Computed values

With optB88-vdW//r2SCAN+rVV10, we obtain for the reaction [C4H7O]* + Mo(CO)6 → [C4H7O]Mo(CO)5* + CO at a full inhibitor layer of butanal (bound by butanal → C4H7O* + ½ H2; 5.9 per nm²), less one molecule per cell, on bare Mo(110) surface (1.54 nm² supercell) (remark: not checked against measurements; a higher saddle may lie on the way; an unconfirmed saddle) a ΔE‡ relative to the separated reactants of 2.01 eV and a ΔE‡ (from the adsorbed state) of 2.56 eV. With rev-vdW-DF2//r2SCAN+rVV10, we obtain for the reaction Ru(EtCp)2 → C14H17Ru* + H* (by C-H scission, on the surface's metal atoms; Ru(EtCp)2 = bis(ethylcyclopentadienyl)ruthenium) at a full inhibitor layer of hexafluoroacetylacetone (enol) (bound by Hhfac → C5HO2F6* + ½ H2; 2.8 per nm²) on clean (100) surface of TiN (1.78 nm² supercell) (remark: not checked against measurements; from a constrained structure, not a true saddle; its electronic state is in doubt) a ΔE‡ relative to the separated reactants of 3.11 eV, a ΔE‡ (from the adsorbed state) of 3.63 eV and a change in transition-state energy on inhibition, inhibited minus uninhibited, most favourable site on each surface of 2.63 eV. Calculations on the reaction TaCl5 → TaCl5* (between the inhibitors) at a full inhibitor layer of (dimethylamino)trimethylsilane (bound by SiMe3(NMe2) → SiC5H14N* + ½ H2; 2.0 per nm²) on bare W(110) surface (1.48 nm² supercell) with optB88-vdW//r2SCAN+rVV10 (remark: not checked against measurements; the inhibitors move aside, over an unknown barrier; the top may be a constrained point on the way into the layer) yield a ΔE‡ relative to the separated reactants of -0.20 eV and a ΔE‡ (from the adsorbed state) of 0.63 eV. With PBE0-D3(BJ) on r2SCAN+rVV10 geometries, we obtain for the reaction Si-N + HF → Si-F + H-N of one molecule with one Si-N bond in amorphous SiCN:H dielectric whose H atomic fraction is 39% (represented by Si₃₆N₂₂C₂₈H₅₄) (min. found across such bonds) (remark: barely checked against measurements; the glass is a bond-switching model; probably about 0.2 eV too low, to judge by coupled cluster on molecules; the molecule may have easier ways to react) a barrier height ΔE‡ relative to the infinitely separated molecule and glass of -0.22 eV.